Calculated properties

Formula	Space group	Functional	Average distance from the B site to its 4 nearest neighbors [Å]
monoclinic BIn3P2Sb2	Cm	DFT-r2SCAN	2.297
In5BP4Sb2	Cm	DFT-r2SCAN	2.239
monoclinic AsBIn6P2Sb4	Cm	DFT-r2SCAN	2.302
In2BP2As	Cm	DFT-r2SCAN	2.106